Calculated properties

- amorphous Ga-Zn mixed oxide with a molar Ga-to-Zn ratio of 1:5, Zn atom (bonded to 3 O and 1 H; to 4 O without the defect; 1.61 Å from the defect) at an O vacancy holding one H (charge +1; as H on metal; the missing O was bonded to 4 Zn; nearest metals Zn at 1.6 Å, Zn at 2.0 Å, Zn at 2.1 Å, Zn at 2.9 Å and Zn at 3.5 Å): HSE06 on r2SCAN geometries (remark: such values missed their lab check; a learned potential made the glass) quadrupole coupling C_Q of ⁶⁷Zn -25.0 MHz
- amorphous 1:3:2 indium-gallium-zinc oxide, Zn atom (bonded to 4 O; 3.35 Å from the defect) at an O vacancy (charge +2; the missing O was bonded to 1 In, 1 Ga and 2 Zn; nearest metals Ga at 1.9 Å, Zn at 2.3 Å, Zn at 2.3 Å, In at 2.8 Å and Zn at 3.4 Å): LAK on r2SCAN geometries (remark: such values missed their lab check; a learned potential made the glass) quadrupole coupling C_Q of ⁶⁷Zn -15.8 MHz
- amorphous Ga-Zn mixed oxide with a molar Ga-to-Zn ratio of 1:1, Zn atom (bonded to 4 O at 1.95 to 2.05 Å) (the lower in coupling of 2 such), quenched, defect-free, sample ID 5: LAK on r2SCAN geometries (remark: such values missed their lab check; a learned potential made the glass) quadrupole coupling C_Q of ⁶⁷Zn 14.2 MHz
- amorphous In-Ga-Zn oxide (In:Ga:Zn = 1:3:6), Zn atom (bonded to 4 O at 1.91 to 2.08 Å), defect-free, quenched sample 6: LAK on r2SCAN geometries (remark: such values missed their lab check; a learned potential made the glass) quadrupole coupling C_Q of ⁶⁷Zn -23.1 MHz
- amorphous 2:1:3 indium-gallium-zinc oxide, Zn atom (bonded to 4 O; to 5 O without the defect; 2.42 Å from the defect) at interstitial H (charge -1; as H on metal; nearest metals Zn at 1.6 Å, In at 1.9 Å, Zn at 2.4 Å, Zn at 2.5 Å and Ga at 2.9 Å): DFT-r2SCAN (remark: such values missed their lab check; a learned potential made the glass; usually not the lowest form at this charge) quadrupole coupling C_Q of ⁶⁷Zn 20.7 MHz, field-gradient asymmetry η 0.48
- amorphous In-Zn mixed oxide with a molar In-to-Zn ratio of 1:5, Zn atom (bonded to 4 O; 3.56 Å from the defect) at an O vacancy (charge +2; the missing O was bonded to 2 In and 2 Zn; nearest metals Zn at 2.0 Å, In at 2.4 Å, Zn at 2.6 Å, In at 2.9 Å and Zn at 3.3 Å): DFT-r2SCAN (remark: such values missed their lab check; a learned potential made the glass) quadrupole coupling C_Q of ⁶⁷Zn 10.3 MHz, field-gradient asymmetry η 0.34
- amorphous Ga-Zn mixed oxide with a molar Ga-to-Zn ratio of 2:1, Zn atom (bonded to 4 O; 2.79 Å from the defect) at interstitial H (charge -1; as a hydroxyl; nearest metals Ga at 2.4 Å, Ga at 2.4 Å, Ga at 2.7 Å, Zn at 2.8 Å and Ga at 3.1 Å): HSE06 on r2SCAN geometries (remark: such values missed their lab check; a learned potential made the glass; metals trap two of the electrons; includes a lasting rearrangement of the glass) quadrupole coupling C_Q of ⁶⁷Zn 30.8 MHz
- amorphous In-Zn mixed oxide with a molar In-to-Zn ratio of 1:3, Zn atom (bonded to 4 O; 2.63 Å from the defect) at interstitial H (charge -1; as a hydroxyl; nearest metals In at 2.5 Å, Zn at 2.5 Å, Zn at 2.6 Å, Zn at 2.6 Å and Zn at 2.7 Å): LAK on r2SCAN geometries (remark: such values missed their lab check; a learned potential made the glass; it may ionize in a larger cell; metals trap two of the electrons, and in HSE06 such forms are almost never as stable as charge +1; includes a lasting rearrangement of the glass) quadrupole coupling C_Q of ⁶⁷Zn 23.4 MHz
- amorphous Ga-Zn mixed oxide with a molar Ga-to-Zn ratio of 1:2, Zn atom (bonded to 3 O; to 4 O without the defect; 2.67 Å from the defect) at interstitial H (charge -1; as H on metal; nearest metals Zn at 1.7 Å, Ga at 1.7 Å, Zn at 2.7 Å, Zn at 3.0 Å and Zn at 3.1 Å): DFT-r2SCAN (remark: such values missed their lab check; a learned potential made the glass; usually not the lowest form at this charge) quadrupole coupling C_Q of ⁶⁷Zn 50.7 MHz, field-gradient asymmetry η 0.49
- amorphous 1:1:2 indium-gallium-zinc oxide, Zn atom (bonded to 4 O; 3.43 Å from the defect) at an O vacancy with one H 2.1 Å away (charge -1; as H on metal; the missing O was bonded to 2 Ga and 1 Zn; the metals nearest to the vacant site are Ga at 1.4 Å, Ga at 1.4 Å, Zn at 2.1 Å, In at 3.1 Å and Zn at 3.1 Å): DFT-r2SCAN (remark: such values missed their lab check; a learned potential made the glass; metals trap two of the electrons, and in HSE06 such forms are almost never as stable as charge +1) quadrupole coupling C_Q of ⁶⁷Zn -16.5 MHz, field-gradient asymmetry η 0.84
- amorphous In-Zn oxide (In:Zn = 1:2), Zn atom (bonded to 5 O at 1.89 to 2.40 Å), defect-free, quenched sample 4: r2SCAN with semicore states (remark: such values missed their lab check; a learned potential made the glass) quadrupole coupling C_Q of ⁶⁷Zn -29.4 MHz
- InGaZnO<sub>4</sub> with an amorphous structure, Zn atom (bonded to 4 O; to 5 O without the defect; 2.50 Å from the defect) at an O vacancy with one H 4.2 Å away (charge -1; as H on metal; the missing O was bonded to 2 In, 1 Ga and 1 Zn; the metals nearest to the vacant site are In at 1.6 Å, In at 2.0 Å, Zn at 2.2 Å, Ga at 3.3 Å and Ga at 3.4 Å): DFT-r2SCAN (remark: such values missed their lab check; a learned potential made the glass; metals trap two of the electrons, and in HSE06 such forms are almost never as stable as charge +1) quadrupole coupling C_Q of ⁶⁷Zn 35.6 MHz, field-gradient asymmetry η 0.56
- amorphous In-Ga-Zn oxide (In:Ga:Zn = 5:1:6), Zn atom (bonded to 5 O at 1.92 to 2.40 Å), defect-free, quenched sample 7: LAK on r2SCAN geometries (remark: such values missed their lab check; a learned potential made the glass; the sign means little, as η is near 1) quadrupole coupling C_Q of ⁶⁷Zn 11.6 MHz
- amorphous In-Ga-Zn oxide (In:Ga:Zn = 3:2:1), Zn atom (bonded to 5 O; 3.54 Å from the defect) at an O vacancy holding one H (charge +1; as H on metal; the missing O was bonded to 2 In, 1 Ga and 1 Zn; nearest metals In at 2.0 Å, In at 2.1 Å, Ga at 2.7 Å, Zn at 2.9 Å and Zn at 3.0 Å): HSE06 on r2SCAN geometries (remark: such values missed their lab check; a learned potential made the glass) quadrupole coupling C_Q of ⁶⁷Zn 7.3 MHz
- amorphous 2:3:1 indium-gallium-zinc oxide, Zn atom (bonded to 4 O; 3.90 Å from the defect) at interstitial H (charge -1; as a hydroxyl; nearest metals Zn at 2.4 Å, Ga at 2.6 Å, In at 2.7 Å, In at 2.8 Å and Ga at 3.0 Å): DFT-r2SCAN (remark: such values missed their lab check; a learned potential made the glass; it may ionize in a larger cell; metals trap two of the electrons, and in HSE06 such forms are almost never as stable as charge +1; the sign means little, as η is near 1) quadrupole coupling C_Q of ⁶⁷Zn 15.3 MHz, field-gradient asymmetry η 0.98
- amorphous Ga-Zn mixed oxide with a molar Ga-to-Zn ratio of 5:1, Zn atom (bonded to 4 O; 3.75 Å from the defect) at interstitial H (charge -1; as a hydroxyl; nearest metals Ga at 2.5 Å, Zn at 2.5 Å, Ga at 2.6 Å, Ga at 2.7 Å and Ga at 2.9 Å): HSE06 on r2SCAN geometries (remark: such values missed their lab check; a learned potential made the glass; metals trap two of the electrons) quadrupole coupling C_Q of ⁶⁷Zn -22.6 MHz
- amorphous 1:1:4 indium-gallium-zinc oxide, Zn atom (bonded to 4 O; 2.29 Å from the defect) at an O vacancy (charge +2; the missing O was bonded to 1 Ga and 3 Zn; nearest metals Ga at 1.8 Å, Zn at 2.0 Å, Zn at 2.3 Å, Zn at 2.5 Å and Ga at 2.9 Å): LAK on r2SCAN geometries (remark: such values missed their lab check; a learned potential made the glass) quadrupole coupling C_Q of ⁶⁷Zn 29.4 MHz
- amorphous In-Ga-Zn oxide (In:Ga:Zn = 5:1:3), Zn atom (bonded to 4 O; 2.63 Å from the defect) at an O vacancy (charge +2; the missing O was bonded to 2 In and 2 Zn; nearest metals Zn at 2.4 Å, In at 2.6 Å, Zn at 2.6 Å, In at 2.7 Å and In at 3.3 Å): HSE06 on r2SCAN geometries (remark: such values missed their lab check; a learned potential made the glass; includes a lasting rearrangement of the glass) quadrupole coupling C_Q of ⁶⁷Zn 26.1 MHz
- amorphous 1:4:1 indium-gallium-zinc oxide, Zn atom (bonded to 4 O; to 5 O without the defect; 3.74 Å from the defect) at an O vacancy (charge +2; the missing O was bonded to 2 Ga and 1 Zn; nearest metals Ga at 2.0 Å, Ga at 2.3 Å, Ga at 2.6 Å, Zn at 2.7 Å and In at 3.4 Å): HSE06 on r2SCAN geometries (remark: such values missed their lab check; a learned potential made the glass; includes a lasting rearrangement of the glass) quadrupole coupling C_Q of ⁶⁷Zn 20.6 MHz
- amorphous In-Zn oxide (In:Zn = 5:1), Zn atom (bonded to 4 O; 3.46 Å from the defect) at interstitial H (charge -1; as H on metal; nearest metals In at 1.8 Å, In at 1.9 Å, Zn at 2.2 Å, Zn at 3.5 Å and In at 3.5 Å): DFT-r2SCAN (remark: such values missed their lab check; a learned potential made the glass; usually not the lowest form at this charge) quadrupole coupling C_Q of ⁶⁷Zn -16.8 MHz, field-gradient asymmetry η 0.76